* amorphous InGaZnO4 of low density (5.53 g/cm³), O atom (bonded to 1 In, 1 Ga and 2 Zn at 1.84 to 2.15 Å), defect-free, quenched sample 3: r²SCAN with semicore states (remark: such values missed their lab check; a learned potential made the glass; the sign means little, as η is near 1) C_Q(¹⁷O) 2.65 MHz